Calculated properties

Calculations on a Sb substitutional on Sc in ScZrN₂ (P4/mmm) (1 out of 8) with r2SCAN meta-GGA yield a density of states N(E) averaged over approximately EF ± 0.4 eV of 0.220 states/eV per atom.
Calculations on the (100) surface of Pt2Pd2Ni5 (C2/m) (10.4 Å film) with optPBE-vdW yield a magnetic moment per atom of 0.55 μB/atom.
With DFT (PBEsol), we obtain for a neutral vacant Fe site (next to 8 Fe) in Fe₈Co (I4/mmm) (simulation box of 27 atoms) a density of states N(E) averaged over approximately EF ± 0.4 eV of 0.893 states/eV per atom, a spin polarization near the Fermi level of 11.21 %, a net spin magnetic moment per cell of 58.7 μ_B and a largest atomic spin magnetic moment of 2.611 μ_B.
With r2SCAN meta-GGA, we obtain for Mg₃La₄Ge (P4/mmm) a density of states N(E) averaged over approximately EF ± 0.4 eV of 0.887 states/eV per atom.
Calculations on the (11-20) surface of InAl3PAs3 (R3m) (8.1 Å film) with PET-OMAD-S (machine-learned potential) yield a surface energy per unit area of 0.75 J m-2.
Calculations on a neutral W-on-Nb antisite in NbW₂ (P-3m1) (simulation box of 36 atoms) with r2SCAN meta-GGA yield a density of states N(E) averaged over approximately EF ± 0.4 eV of 0.445 states/eV per atom.
With PBEsol+DMFT, we obtain for MgMnBi₂S₄Cl₂ (C2/m) (remark: not the ground state) a max. long-lived d moment (PM state) of 4.788 μ_B and a maximum short-time (τ = 0) d-shell moment of 4.811 μ_B.
Calculations on a Bi substitutional on vanadium in HfVO₄ (C2/m) (1 out of 6) with r²SCAN+D3(BJ) yield a net spin magnetic moment per cell of 4 μ_B and a largest atomic spin magnetic moment of 0.793 μ_B.